Simulation summary

LiBeP (P4/nmm), (100) surface, ending in half a plane of LiBeP over LiBeP, from the bulk band edges by DFT-r2SCAN → electron affinity 3.03 eV
monoclinic BaCaGaF7 (#13), (010) slab, outermost layer half a plane of F, subsurface 2 F, from the bulk band edges by DFT-r2SCAN → ionization potential 9.10 eV
tetragonal Mg2CdZn2Te5 (#119), Al replacing Mg by r²SCAN+rVV10 with HSE06 band edges (remark: further charges may be stable) → transition level above valence band (+1/-1) 2.23 eV, transition level below conduction band (+1/-1) 0.09 eV
antifluorite K2PtCl6 (Fm-3m), interstitial Pt by r²SCAN+rVV10 with HSE06 band edges (remark: further charges may be stable) → transition level above valence band (+4/+2) 0.46 eV, transition level below conduction band (+4/+2) 2.61 eV, transition level above valence band (+2/+1) 1.53 eV, transition level below conduction band (+2/+1) 1.53 eV, transition level above valence band (+1/0) 1.96 eV, transition level below conduction band (+1/0) 1.11 eV